Tl₂PdSe₂ (space group Pbam) by HSE06 => computed Eg (direct) 1.07 eV, theoretical density 8.44 g/cm^3, formation energy ΔEcp relative to the most competing phases 16 meV per atom
InGaTe₃Se₂ (space group Cm) by HSE06 => computed Eg (direct) 1.16 eV
Gd₂HfO₅ (space group Cmcm) by HSE06 => computed Eg (direct) 5.59 eV, computed band gap with SOC 5.41 eV
weberite-type Ca₂Sb₂O₇ by HSE06 => computed Eg (direct) 4.16 eV, theoretical density 5.19 g/cm^3, formation energy ΔEcp relative to the most competing phases -70 meV per atom
SiS2 (space group I-42d) by HSE06 => computed Eg (direct) 4.01 eV
IrSiSe (space group P21/c) by HSE06 => computed Eg (direct) 1.77 eV
LiGaTi₂O₆ (space group R3) by HSE06 => computed Eg (direct) 5.08 eV
TaBO4 (space group I41/amd) by r2SCAN => computed Eg (direct) 4.07 eV
Sr₃Nb₃Mo₄S₁₄F₃ (space group P-6) by HSE06 => computed Eg (direct) 1.73 eV
NaGaSnP₂ (space group R3m) by HSE06 => computed Eg (direct) 1.57 eV, theoretical density 3.92 g/cm^3
La₂YGa₂Al₃O₁₂ (space group I4₁/acd) by HSE06 => computed Eg (direct) 5.48 eV, computed band gap with SOC 5.47 eV
Zn₂PdO₃ (space group P-4m2) by HSE06 => computed Eg (direct) 1.84 eV
Ca₃Co₂O₇ (space group Cmc2₁) by HSE06 => computed Eg (direct) 1.69 eV
LiAuGa₂Te₄ (space group P-4m2) by HSE06 => computed Eg (direct) 0.48 eV
Na₂AuAs (space group Cmcm) by HSE06 => computed Eg (direct) 0.82 eV
β-HfB₂O₅ by r2SCAN => computed Eg (direct) 5.14 eV